| Compound | Case | Method | Remark | Result |
|---|---|---|---|---|
| Sc at the Σ3 (111)[1-10] STGB in bcc Mo | substitutional solute on the Mo site, 5.82 atoms nm⁻² | r²SCAN + Landauer transport | this method missed its lab check on pure metals' clean boundaries; may not be converged | impurity-induced excess boundary resistance (resistance × area) 0.613 fΩ m²; specific resistance 1.40 fΩ m²; average electron reflection coefficient 62.9 %; area-normalized Landauer conductance 0.4494 ×10¹⁵ S/m² |
| Mo at the Σ7 STGB (boundary plane (21-30), tilt axis [0001]) in hcp Ru | substitutional solute on the Ru site, 3.28 atoms nm⁻² | PBEsol + Landauer transport | the same calculation in r2SCAN missed its lab check on pure metals' clean boundaries; may not be converged | impurity-induced excess boundary resistance (resistance × area) 0.097 fΩ m²; specific resistance 0.677 fΩ m²; average electron reflection coefficient 49.7 %; area-normalized Landauer conductance 0.7338 ×10¹⁵ S/m² |
| Ag at the Σ9 (111)/(-1-15)[1-10] asymmetric tilt grain boundary in fcc Cu | substitutional solute on the Cu site, 3.01 atoms nm⁻² | LAK + Landauer transport | the same calculation in r2SCAN missed its lab check on pure metals' clean boundaries; a lower structure may exist; may not be converged | impurity-induced excess boundary resistance (resistance × area) 0.014 fΩ m²; specific resistance 0.160 fΩ m²; average reflection probability R for electrons incident from the (111) grain 14.8 %; average reflection probability R for electrons incident from the (-1-15) grain 15.7 %; area-normalized Landauer conductance 0.9504 ×10¹⁵ S/m² |